{"compound": "cubic AlSb", "system": "temperature: 900, carriers: electrons, doping: 19", "method": "r²SCAN", "rate at which polar phonons scatter electrons in the pure crystal at 900 K [per ps]": 37.7, "electrons' deformation potential [eV]": 2.3, "electronic permittivity, as AMSET was given it": 10.2, "static permittivity, as AMSET was given it": 11.5, "polar phonon's effective energy [meV]": 41, "longitudinal modulus, as AMSET was given it [GPa]": 99}